Computed values

tetragonal Ti$_2$FeCo (P4/mmm)
functional: PET-OMat-S (machine-learned potential)
excess enthalpy over a mechanical mixture of Pm$\bar{3}$m TiFe and Pm$\bar{3}$m TiCo: 4.943 meV per atom